First-principles data

compound	system	functional	remark	result
bare Ru(0001)	Cl atom (bonded to Si, and to Ru of the surface) of intact adsorbed SiCl2, coverage 0.99 per nm²	r2SCAN+rVV10	at best metastable, as a reacted form is lower	bond length Cl-Si 2.22 Å; bond length Cl-Ru (to the surface) 2.50 Å; height above the adsorbate-free surface's top heavy atom 2.5 Å
silanol-terminated SiO2 (α-cristobalite, (101) face) with 4.9 single ≡Si–OH sites per nm²	Cl atom (in C3H7ClSi; bonded to Si; accepting an H bond from O) of the adsorbed product of the step O-Si(nPr)Cl2* + H → O-Si(nPr)Cl* + HCl (earlier: Si(nPr)Cl3 binds at O-H and loses Cl as HCl), coverage 0.61 per nm²	r2SCAN+rVV10	the product may have lower forms	bond length Cl-Si 2.08 Å; hydrogen-bond length from H to its acceptor (accepted from O) 2.35 Å; height above the adsorbate-free surface's top heavy atom 2.2 Å